DFT-LDA gives vacancy-ordered double perovskite Cs₂TeCl₆ (-1.5% [110] uniaxial strain) (remark: doubtful) a m_e* of 0.48 m_0.

DFT (PBE) predicts that BaSrTi₂O₆ (P4/mmm, no. 123) (shear strain of +6.75% between the [110] and [001] directions) has a m_e* of 0.58 m_0.